Computed values

At the r²SCAN+rVV10 with HSE06 band edges level, the iridium (111)/trigonal silica (01-11) interface, fit 2 (remark: this method failed a lab check: a barrier's change between two metals on one substrate) shows an n-type SBH of 4.30 eV and a p-type SBH of 3.56 eV.

According to r²SCAN+rVV10 with HSE06 band edges, Fm-3m Au(110) on R-3c Al2O3(0001), fit 3 (remark: this method failed a lab check: a barrier's change between two metals on one substrate) has an n-type SBH of 5.37 eV and a p-type SBH of 2.82 eV. In experiments on Au on Al2O3 (amorphous), the Schottky barrier for electrons is 4.1 eV (ALD film on (100) Si, not crystallized, internal photoemission).

At the r²SCAN+rVV10 with HSE06 band edges level, the ruthenium (10-10)/strontium orthotitanate (001) interface (remark: this method failed a lab check: a barrier's change between two metals on one substrate) shows an n-type SBH of 0.402 eV and a p-type SBH of 3.13 eV.

At the r²SCAN+rVV10 with HSE06 band edges level, the platinum (111)/tungsten diselenide (0001) interface (remark: this method failed a lab check: a barrier's change between two metals on one substrate) shows an n-type SBH of 0.879 eV and a p-type SBH of 0.537 eV.

According to r²SCAN+rVV10 with HSE06 band edges, the 1T'-MoTe2 (001)/magnesium iodide (0001) interface (remark: this method failed a lab check: a barrier's change between two metals on one substrate) has an n-type SBH of 2.14 eV and a p-type SBH of 2.00 eV.

According to r²SCAN+rVV10 with HSE06 band edges, the titanium (10-10)/magnesium antimonate (101) interface (remark: this method failed a lab check: a barrier's change between two metals on one substrate) has an n-type SBH of -0.217 eV and a p-type SBH of 3.49 eV.

According to r²SCAN+rVV10 with HSE06 band edges, the Nb4O5 (101)/lead iodide (0001) [4H polytype] interface (remark: this method failed a lab check: a barrier's change between two metals on one substrate) has an n-type SBH of -0.276 eV and a p-type SBH of 2.47 eV.

At the r²SCAN+rVV10 with HSE06 band edges level, the platinum (111)/barium hydride iodide (001) interface (remark: this method failed a lab check: a barrier's change between two metals on one substrate) shows an n-type SBH of 2.10 eV and a p-type SBH of 1.39 eV.

At the r²SCAN+rVV10 with HSE06 band edges level, the vanadium aluminum carbide (0001)/magnesium oxide (100) interface, fit 2 (remark: this method failed a lab check: a barrier's change between two metals on one substrate) shows an n-type SBH of 2.44 eV and a p-type SBH of 4.25 eV.

At the r²SCAN+rVV10 with HSE06 band edges level, Cmcm ZrSi2(001) on F-43m BN(110) (remark: this method failed a lab check: a barrier's change between two metals on one substrate) shows an n-type SBH of 3.19 eV and a p-type SBH of 2.60 eV.

According to r²SCAN+rVV10 with HSE06 band edges, the Co2FeAl (111)/RbTmO2 (0001) interface (remark: this method failed a lab check: a barrier's change between two metals on one substrate; 4f levels left out) has an n-type SBH of 4.32 eV and a p-type SBH of 0.798 eV.

At the r²SCAN+rVV10 with HSE06 band edges level, P63/mmc Ti3AlC2(0001) on Fm-3m CaS(100) (remark: this method failed a lab check: a barrier's change between two metals on one substrate) shows an n-type SBH of 0.165 eV and a p-type SBH of 3.23 eV.

At the r²SCAN+rVV10 with HSE06 band edges level, the platinum (110)/Sm2O2Te (103) interface (remark: this method failed a lab check: a barrier's change between two metals on one substrate; 4f levels left out) shows an n-type SBH of 1.18 eV and a p-type SBH of 0.849 eV.

At the r²SCAN+rVV10 with HSE06 band edges level, I4/mmm TiAl3(001) on C2/c ZrMo2O8(001) (remark: this method failed a lab check: a barrier's change between two metals on one substrate) shows an n-type SBH of 0.364 eV and a p-type SBH of 3.97 eV.

According to r²SCAN with HSE06 band edges, NiAs on Ga2AsSb(110) (remark: this method failed a lab check: a barrier's change between two contacts on one III–V crystal; this method failed a lab check: a barrier's change between two nitrides or other such compounds on Si or Ge) has an n-type SBH of 0.164 eV and a p-type SBH of 0.247 eV.

At the r²SCAN+rVV10 with HSE06 band edges level, the TiAlN2 (001) [rock salt (100)]/potassium zinc fluoride (100) interface (remark: this method failed a lab check: a barrier's change between two metals on one substrate) shows an n-type SBH of 0.121 eV and a p-type SBH of 6.26 eV.

According to r²SCAN+rVV10 with HSE06 band edges, the zirconium silicon sulfide (001)/tetragonal zirconia (001) interface (remark: this method failed a lab check: a barrier's change between two metals on one substrate) has an n-type SBH of 1.18 eV and a p-type SBH of 4.51 eV.

At the r²SCAN+rVV10 with HSE06 band edges level, P63/mmc Ru(10-10) on C2/m SrBi2O4(100) (remark: this method failed a lab check: a barrier's change between two metals on one substrate) shows an n-type SBH of 0.983 eV and a p-type SBH of 2.55 eV.

According to r²SCAN+rVV10 with HSE06 band edges, Ir(001) on WO3(−101) (monoclinic tungsten trioxide structure) has an n-type SBH of 0.0632 eV.

At the r²SCAN+rVV10 with HSE06 band edges level, monolayer molybdenum ditelluride contacted by antimony (0001) (remark: this method failed a lab check: a barrier's change between two contacts, against spectra) shows an n-type SBH of 0.341 eV and a p-type SBH of 1.03 eV.

According to r²SCAN+rVV10 with HSE06 band edges, the chromium (110)/beryllium sulfide (110) interface (remark: this method failed a lab check: a barrier's change between two metals on one substrate) has an n-type SBH of 1.03 eV and a p-type SBH of 3.05 eV.

At the r²SCAN with HSE06 band edges level, the nickel germanide/InGaAs2 (001) metal-semiconductor junction (remark: this method failed a lab check: a barrier's change between two contacts on one III–V crystal; this method failed a lab check: a barrier's change between two nitrides or other such compounds on Si or Ge) shows an n-type SBH of -0.0823 eV and a p-type SBH of 0.601 eV.

At the r²SCAN+rVV10 with HSE06 band edges level, P42/mnm RuO2(110) on Fm-3m CaO(100), fit 2 (remark: this method failed a lab check: a barrier's change between two metals on one substrate) shows an n-type SBH of 4.40 eV and a p-type SBH of 0.911 eV.

At the r²SCAN with HSE06 band edges level, the ruthenium/InGaAs2 (110) metal-semiconductor junction (remark: this method failed a lab check: a barrier's change between two contacts on one III–V crystal; this method failed a lab check: a barrier's change between two nitrides or other such compounds on Si or Ge) shows an n-type SBH of -0.437 eV and a p-type SBH of 0.956 eV.

According to r²SCAN with HSE06 band edges, the zirconium disilicide/cadmium sulfide (0001) metal-semiconductor junction (remark: this method failed a lab check: a barrier's change between two contacts on one III–V crystal; this method failed a lab check: a barrier's change between two nitrides or other such compounds on Si or Ge) has an n-type SBH of -0.159 eV and a p-type SBH of 2.32 eV.

At the r²SCAN+rVV10 with HSE06 band edges level, the niobium diarsenide (001)/CaO2H2 (0001) interface, fit 2 (remark: this method failed a lab check: a barrier's change between two metals on one substrate) shows an n-type SBH of 1.32 eV and a p-type SBH of 4.83 eV.

According to r²SCAN+rVV10 with HSE06 band edges, the indium oxide (01−12) (corundum type)–iridium (001) interface has an n-type SBH of -0.0457 eV.

According to r²SCAN+rVV10 with HSE06 band edges, P63/mmc Zr2InN(0001) on Pnma SrSnO3(010), fit 2 (remark: this method failed a lab check: a barrier's change between two metals on one substrate) has an n-type SBH of -0.144 eV and a p-type SBH of 3.72 eV.

At the r²SCAN with HSE06 band edges level, the rhodium/InGaAs2 (001) metal-semiconductor junction (remark: this method failed a lab check: a barrier's change between two contacts on one III–V crystal; this method failed a lab check: a barrier's change between two nitrides or other such compounds on Si or Ge) shows an n-type SBH of 0.0788 eV and a p-type SBH of 0.440 eV.

According to r²SCAN+rVV10 with HSE06 band edges, the molybdenum phosphide (10-10)/aluminum nitride (10-10) interface (remark: this method failed a lab check: a barrier's change between two metals on one substrate) has an n-type SBH of 1.94 eV and a p-type SBH of 3.71 eV.

At the r²SCAN+rVV10 with HSE06 band edges level, the cobalt distannide (110)/magnesium antimonate (101) interface (remark: this method failed a lab check: a barrier's change between two metals on one substrate) shows an n-type SBH of 0.447 eV and a p-type SBH of 2.83 eV.

At the r²SCAN+rVV10 with HSE06 band edges level, the copper (111)/zinc antimonate (100) interface (remark: this method failed a lab check: a barrier's change between two metals on one substrate) shows an n-type SBH of -0.274 eV and a p-type SBH of 3.09 eV.